| compound | symmetry | system | theory | workfunction [eV] | experiment |
|---|---|---|---|---|---|
| PtAu | P6̄m2, No. 187 | (112̄0) slab, d_slab = 12.5 Å | DFT (LDA) | 5.3 | - |
| PdSn₄ | Ccce, No. 68 | (001) slab, d_slab = 9.8 Å | DFT (LDA) | 4.6 | - |
| Cs | - | film, in (110) orientation,, ca. 8 Å thick, outermost cesium exchanged for rubidium | DFT-PBEsol | 2.3 | - |
| HfTe₂ | - | Vac_{Te}⁰ defect in a sheet, 36-site supercell | DFT-PBEsol | 4.6 | - |
| TiSi | - | film, in (100) orientation,, film thickness ~11 Å | DFT (r2SCAN) | 3.8 | - |
| osbornite (TiN) | - | (001) slab, d_slab = 10.6 Å | PW91 | 3.0 | TiN (Fm-3m): work function 3.75 eV |
| GeP3 | R-3m | (10-11) surface, 10.3 Å film | DFT-PBEsol | 4.5 | - |
| TaMoN₂ | P3̄m1, No. 164 | (101̄0) slab, d_slab = 7.5 Å | PBE+rVV10L | 4.5 | - |
| NbMo₅ | P2/m, No. 10 | (100) slab, d_slab = 5.5 Å | DFT-PBEsol | 3.5 | - |
| EuGe2-type CaSi₂ | - | (112̄0) slab, d_slab = 9.7 Å | DFT-PBEsol | 4.0 | - |
| Pd₂Ni₅ | C2/m, No. 12 | (100) slab, d_slab = 4.0 Å | DFT (LDA) | 5.0 | - |
| Li₂AgF₆ | P4₂/mnm, No. 136 | (100) slab, d_slab = 7.1 Å | DFT-PBE | 8.7 | - |
| B1 AlAs | - | (001) slab, d_slab = 13.1 Å | PBE+D3(BJ) | 4.7 | - |
| In2Ga | I4/mmm | (001) surface, 18.9 Å film | DFT-PBEsol | 4.1 | - |
| θ-TaN | P6̄m2, No. 187 | (112̄0) slab, d_slab = 4.4 Å | DFT-PBEsol | 4.2 | TaN (phase not stated): work function 4.3 eV (film, approximate, gate metal) |
| BeAlB | - | film, in (110) orientation,, film thickness ~9 Å | DFT-PBE | 4.5 | - |